Simulation summary

Calculations on Al31BSb16P16 (C2) with HSEsol yield a cell volume per atom of 23.7 A^3/atom.
With r²SCAN, we obtain for Ti3Nb2MoB4 (P2/m) a cell volume per atom of 11.9 A^3/atom.